Simulation summary

W(110) with 3.5 × 10¹⁴ Cl atoms/cm² adsorbed onto its 0.5 ML (2×1) phase of threefold-hollow O, 1.13 nm² slab cell / r2SCAN+rVV10 (remark: from a provisional projection) / mean ICOHP per Cl-W bond, added Cl with 3 W neighbors: -2.06 eV / avg. Cl-W bond order from ICOBI, added Cl on 3 W: 0.29